Simulation summary

r2SCAN+rVV10 run on AlN(10-10) with NH2 and H coadsorbed one per site on all first-layer Al and N atoms respectively, band of the umbrella of CH3 bonded to N (mixed with the antisymmetric deformation of CH3 bonded to N; 6 modes per cell) at the reacting site after the step N-H* + Hf(NMe2)4 → N-Hf(NMe2)3* + HNMe2, 0.9 nm² cell (remark: noisy force constants; the product may have lower forms) finished: minimum harmonic wavenumber among the band's modes = 1411 cm^-1, highest harmonic frequency in the band = 1449 cm^-1
r2SCAN+rVV10 run on β-Si3N4(0001) with 6.0 NH2 and 6.0 NH per nm², band of the Si-N stretch of NH2 bonded to Si (mixed with the motion of the slab's own bonds; 2 modes per cell) at the reacting site before the step N-MoF5* + NH3 → N-MoF4(NH2)* + HF (earlier: MoF6 binds at N-H and loses F as HF; one surface proton had also moved), 1.5 nm² cell (remark: such values missed their lab check in r2SCAN+rVV10) finished: minimum harmonic wavenumber among the band's modes = 865 cm^-1, highest harmonic frequency in the band = 873 cm^-1
r2SCAN+rVV10 run on Si (001) (2×1 phase, H-capped elsewhere), band of the antisymmetric deformation of SiH3 bonded to Si (2 modes per cell) at the reacting site after the step Si2H6(g) → Si2H5* + H* (at the two atoms of one dimer (bare Si and bare Si)), 2.4 nm² cell (remark: the product may have lower forms) finished: minimum harmonic wavenumber among the band's modes = 934 cm^-1, highest harmonic frequency in the band = 942 cm^-1, harmonic infrared absorption frequency for surface-normal polarisation = 940 cm^-1, harmonic frequency for in-plane polarization = 934 cm^-1
r2SCAN+rVV10 run on α-cristobalite SiO2(101) surface with 4.9 single silanol groups per nm², band of the antisymmetric deformation of CH3 bonded to Ga (4 modes per cell) at the reacting site after the step O-H* + GaMe3 → O-GaMe2* + CH4, 1.6 nm² cell (remark: such values missed their lab check in r2SCAN+rVV10; the product may have lower forms) finished: minimum harmonic wavenumber among the band's modes = 1440 cm^-1, highest harmonic frequency in the band = 1454 cm^-1
r2SCAN+rVV10 run on (110)-oriented germanium with hydrogen surface termination outside the reaction site, band of the rock of GeH3 bonded to Ge (2 modes per cell) at the reacting site after the step GeH4(g) → GeH3* + H* (at two bonded surface atoms (bare Ge and bare Ge)), 1.4 nm² cell (remark: the product may have lower forms) finished: minimum harmonic wavenumber among the band's modes = 454 cm^-1, highest harmonic frequency in the band = 463 cm^-1